Calculated properties

At the AM05 level, Al (aluminium) (I4/mmm, tetragonal) shows a basal-plane ρλ of 5.139 10⁻¹⁶ Ω m² and a ρλ figure of merit for c-axis transport of 5.055 10⁻¹⁶ Ω m².